aqueous-phase [Ni(SO₄)(OH)(H₂O)₄]−, octahedral, triplet, ligand bound by 1 sulfuryl O; ligand, in any protonation state: sulfate | B3LYP-D4/C-PCM with 12 explicit outer waters | mean bond length from Ni to the ligand's sulfuryl O 2.109 Å | average Ni–O(hydroxide) bond length 2.012 Å | d_avg(Ni–OH₂) 2.137 Å | no. of H-bonds donated to outer H₂O 7 | nHB accepted from outer-shell waters 10